Simulation summary

## ordered Mo₀.₅W₀.₅SSe (P3m1, trigonal), arsenic atom occupying a selenium lattice site (As_Se) (next to 3 Mo), substituted fraction x = 1/8
MACE-MPA-0+D3(BJ) (machine-learned potential) results
substitution energy: 1.32 eV